HSE12 run on BaBiS3 [Pm-3m] finished: bulk modulus B_0 = 58 GPa
DFT (PBEsol) run on InGaPSb [P-4m2] finished: bulk modulus B_0 = 58 GPa
HSE06 hybrid DFT run on Ac2SeTeH2 [P-3m1] finished: bulk modulus B_0 = 63 GPa
DFT (PBEsol) run on LaLiCdAs2 [P3m1] finished: bulk modulus B_0 = 62 GPa
HSE06 hybrid DFT run on Zr6CBi [R-3], at the lattice parameters of Zr6CSb finished: bulk modulus B_0 = 122 GPa
DFT (PBEsol) run on CsRbZnFeH6 [P3m1] finished: bulk modulus B_0 = 28 GPa
DFT (PBEsol) run on Ti7Sn [I4/mmm] finished: bulk modulus B_0 = 112 GPa
r2SCAN meta-GGA run on Al5Te6 [C2/m] finished: bulk modulus B_0 = 51 GPa
DFT (PBEsol) run on CsSbN2 [Fd-3m] finished: bulk modulus B_0 = 85 GPa
DFT (PBEsol) run on GaBiO4 [Cmmm] finished: bulk modulus B_0 = 168 GPa
SevenNet-0 (machine-learned potential) run on BaCaSc4O8 [F-43m] finished: bulk modulus B_0 = 123 GPa
r2SCAN meta-GGA run on TiIrGe [P-62m] finished: bulk modulus B_0 = 213 GPa
DFT (PBEsol) run on PdCu2Li2 [R-3m], at the lattice parameters of PdCu2Zn2 finished: bulk modulus B_0 = 62 GPa
DFT (PBEsol) run on MnNi5Al [P4/mmm] (remark: not the ground state) finished: bulk modulus B_0 = 168 GPa
MACE-MPA-0 (machine-learned potential) run on Pb4TaNbO9 [P3c1] finished: bulk modulus B_0 = 46 GPa
r2SCAN meta-GGA run on In2CF2 [P-3m1] finished: bulk modulus B_0 = 129 GPa
DFT (PBEsol) run on TaW6Ti [P4/mmm] finished: bulk modulus B_0 = 280 GPa
MACE-MPA-0 (machine-learned potential) run on MnFe4Pt3Co4 [Pmmm] finished: bulk modulus B_0 = 177 GPa
PET-OMat-S (machine-learned potential) run on CaAuBi [P4/nmm] finished: bulk modulus B_0 = 39 GPa
MACE-MPA-0 (machine-learned potential) run on Ta4VFe3 [I4/mmm] finished: bulk modulus B_0 = 208 GPa
PET-OMat-S (machine-learned potential) run on TiFePd2 [I4/mmm] finished: bulk modulus B_0 = 124 GPa
DFT (PBEsol) run on HgGa2S2Se2 [P1] finished: bulk modulus B_0 = 39 GPa
MACE-MPA-0 (machine-learned potential) run on Sc4InN5 [I4/m] finished: bulk modulus B_0 = 184 GPa
MACE-MPA-0 (machine-learned potential) run on AgVS2 [P63/mmc] finished: bulk modulus B_0 = 58 GPa
MACE-MPA-0 (machine-learned potential) run on CaIn3 [Pm-3m] finished: bulk modulus B_0 = 30 GPa
r2SCAN meta-GGA run on As2S2Se [Pnnm] finished: bulk modulus B_0 = 26 GPa
DFT (PBEsol) run on Na2Cu2CaBi2 [R-3m] finished: bulk modulus B_0 = 36 GPa
r2SCAN meta-GGA run on MgIr2CoC [P4/mmm] finished: bulk modulus B_0 = 222 GPa
PET-OMat-S (machine-learned potential) run on Ru3Rh2Co7 [P3m1] finished: bulk modulus B_0 = 189 GPa
PET-OMAD-S (machine-learned potential) run on Ag5In4 [I4/mmm] finished: bulk modulus B_0 = 74 GPa
PET-MAD-S 1.6 (machine-learned potential) run on Mg2ZnSe2Te [Cmc21] finished: bulk modulus B_0 = 48 GPa
HSE06 hybrid DFT run on Hf6CuAuAl4 [I4/mmm] finished: bulk modulus B_0 = 120 GPa